Simulation summary

Mg2NbN3 [C2/c, monoclinic], Nb-on-Mg antisite (Nb_{Mg}); r2SCAN with HSE06 band edges (remark: further charges may be stable); ZPL energy for hole capture by the +2 charge state 1.47 eV; relaxation energy E_rel (hole capture, initial charge +2) 0.42 eV; ⟨ħω⟩ (h⁺ capture, initial q = +2) 73 meV; lower bound on the electron–phonon coupling strength (Huang–Rhys S) for hole capture at defect charge +2 5.7; ΔEb (classical, nonradiative hole capture, q = +2) 0.67 eV; luminescence peak if a centre of charge +2 captures a hole radiatively 1.06 eV
Cu2CdSnSeS3 [Cm, monoclinic]; DFT-r2SCAN; V/N 22 Å³ per atom
Be2SeS [I-42d, tetragonal], S self-interstitial (S_{i}); DFT-HSE06 (remark: further charges may be stable); ε(+2/0) − Ev 0.43 eV; Ec − ε(+2/0) 3.27 eV; ε(0/−2) − Ev 3.41 eV; Ec − ε(0/−2) 0.29 eV
Ba5Si2N6 [P212121], interstitial N; DFT-HSE06; ε(−1/−3) − Ev 2.23 eV; Ec − ε(−1/−3) 0.24 eV
La3ZnAlS7 [P63], F on S's site, site 6c at 0.1 0.58 0.27; r2SCAN with HSE06 band edges; number of unpaired spins in charge state +1 0.00; number of unpaired spins in charge state 0 1; number of unpaired spins in charge state -1 0.00
Sc4MgPd5 [P4/mmm, tetragonal], (001) surface, Pd-terminated, with Sc beneath; DFT-r2SCAN; work function 4.5 eV
Ta2V0.083Mg0.917O6 [P42/mnm, tetragonal], random-alloy phase; r2SCAN+U; V/N 11 Å³ per atom
Mg6GeO8 [Fm-3m, cubic], Cl replacing O (Cl_{O}), on the 24e position, fractional coordinates 0.23, 0, 0; r2SCAN with HSE06 band edges (remark: further charges may be stable); ZPL energy for hole capture by the -1 charge state 5.10 eV; relaxation energy E_rel (hole capture, initial charge -1) 1.53 eV; ⟨ħω⟩ (h⁺ capture, initial q = -1) 58 meV; lower bound on the electron–phonon coupling strength (Huang–Rhys S) for hole capture at defect charge -1 26.5; ΔEb (classical, nonradiative hole capture, q = -1) 2.09 eV; luminescence peak if a centre of charge -1 captures a hole radiatively 3.58 eV
AgCdInS3 [Cm, monoclinic], F replacing S (F_{S}), Wyckoff site 2a, (x, y, z) = (0.5, 0, 0.25), atomic chemical potentials minimizing the defect formation energy; r2SCAN+rVV10 with HSE06 band edges; defect formation energy of the +1 charge state for EF at the valence band edge 0.35 eV; defect formation energy of the 0 charge state for EF at the valence band edge 1.58 eV; defect formation energy of the -1 charge state for EF at the valence band edge 3.02 eV
HfS2 [R-3m], interstitial Li, in the growth that favours it most; r2SCAN+rVV10 with HSE06 band edges (remark: Its formation energy is below zero at every Fermi level, so either the crystal takes up this defect in bulk, or a competing phase that would limit it isn't listed); ΔHf (EF = E_VBM + Eg/2) -1.01 eV
Ga2SbP [I-42d, tetragonal], O replacing P (O_{P}); r2SCAN with HSE06 band edges; ε(+1/−1) − Ev 0.63 eV; Ec − ε(+1/−1) 0.97 eV
BaCoP2O7 [P-1, triclinic], (100) surface, O-terminated, with O and BaCoO beneath, from the bulk band edges; DFT-HSE06; ionization potential 7.3 eV
Ag2VO2(AsO4) [P-1, triclinic], Si replacing As (Si_{As}); DFT-HSE06; acceptor ionization energy (0/−1) 0.52 eV; Ec − ε(0/−1) 2.38 eV
CaY2ZrO6 [R3, rhombohedral], Li replacing Ca (Li_{Ca}); r2SCAN with HSE06 band edges; number of unpaired spins in charge state +1 0.00; number of unpaired spins in charge state 0 1; number of unpaired spins in charge state -1 0.00
ottemannite tin sesquisulfide, O replacing S (O_{S}), Wyckoff 4c, x = 0.28, y = 0.25, z = 0.71, in the chemical potential limit that most favors the defect; r2SCAN+rVV10 with HSE06 band edges; defect formation energy of the 0 charge state for EF at the valence band edge 0.63 eV
Sr4HfO6 [R-3c, rhombohedral], (02-21) surface, O-terminated, with Sr2O (out of Sr2O2) and O beneath, from the bulk band edges; DFT-HSE06; electron affinity χ 0.0 eV
24R-silicon carbide, (11-20) surface, SiC-terminated, with SiC beneath, from the bulk band edges; DFT-HSE06; electron affinity χ 3.9 eV; vs measured: SiC (6H, P63mc): electron affinity = 3.7 eV (300 K)
KHg2-type SrAl2, (011) surface, Sr-terminated, with Al beneath; DFT-r2SCAN; direction-averaged surface stress (tensile positive) 0.9 N/m
Mn2Ge [P63/mmc, hexagonal], P in dilute solid solution; DFT-r2SCAN (remark: it replaces Ge); ΔH_sol at saturation 0.86 eV; solute relaxation volume -4.9 Å³ per solute atom
Ba2Ga6O11 [Pnnm, orthorhombic], Si replacing Ga (Si_{Ga}), 8h site at (0.11, 0.29, 0.21); DFT-HSE06; ε(+1/0) − Ev 4.51 eV; donor ionization energy (+1/0) 0.03 eV
MgSnP2 [I-42d], Sn on Mg's site, in the growth that favours it most; r2SCAN with HSE06 band edges; defect formation energy of the +2 charge state for EF at the valence band edge -1.38 eV; defect formation energy of the 0 charge state for EF at the valence band edge 1.67 eV; defect formation energy of the -1 charge state for EF at the valence band edge 4.01 eV; defect formation energy of the -2 charge state for EF at the valence band edge 5.98 eV; defect formation energy of the -3 charge state for EF at the valence band edge 8.70 eV
Zn(NO3)2·2H2O [P21/c, monoclinic], (100) surface, O-terminated, with H beneath, from the bulk band edges; r2SCAN+rVV10; ionization potential 8.0 eV
CdAlBiTe [R3m, rhombohedral], (11-20) surface, CdAlBiTe-terminated, with CdAlBiTe beneath, from the bulk band edges; r2SCAN+rVV10; ionization potential 4.8 eV
cubic strontium hafnate, (110) surface, terminated by a half layer of O, with SrHfO beneath; DFT-r2SCAN; calculated surface bandgap Eg 4.26 eV
Cu3Sn(PO4)4 [Pm], (100) surface, ending in 3 O over O, from the bulk band edges; DFT-r2SCAN; electron affinity χ 7.2 eV
MgBeSn2As4 [I-4, tetragonal], C replacing As (C_{As}), under the most favorable growth conditions for the defect; r2SCAN+rVV10 with HSE06 band edges; ΔHf (EF = E_VBM + Eg/2) 2.42 eV
Si2N2O [Cmc21], Al on Si's site next to P on Si's site; PBE0; association energy ((Al_{Si}–P_{Si})• from Al_{Si}× + P_{Si}•, positive = bound) 0.48 eV; association energy ((Al_{Si}–P_{Si})× from Al_{Si}′ + P_{Si}•, positive = bound) 1.05 eV; association energy ((Al_{Si}–P_{Si})′′ from Al_{Si}′ + P_{Si}′, positive = bound) -0.38 eV
Sc5Se7 [C2/m, monoclinic], (010) surface, Sc5Se7-terminated, with Sc5Se7 beneath; DFT-r2SCAN; surface energy γ 0.9 J/m²
NaCuTiS3 [Pnma, orthorhombic], H interstitial defect (H_{i}), under the most favorable growth conditions for the defect; r2SCAN with HSE06 band edges (remark: further charges may be stable); defect formation energy of the +1 charge state for EF at the valence band edge 0.67 eV; defect formation energy of the -1 charge state for EF at the valence band edge 2.97 eV
Mg6Ga2N [Fm-3m, cubic], (100) surface, Mg2Ga2-terminated, with Mg4N beneath; DFT-r2SCAN; work function 3.9 eV
Ge3SeS2 [P21/m, monoclinic], N replacing Se (N_{Se}), under the most favorable growth conditions for the defect; r2SCAN+rVV10 with HSE06 band edges; defect formation energy of the 0 charge state for EF at the valence band edge 1.60 eV; defect formation energy of the -1 charge state for EF at the valence band edge 1.62 eV
Ba3Al2Si2 [Immm], neutral Al vacancy, Al-rich; DFT-r2SCAN; unrelaxed defect formation energy 2.02 eV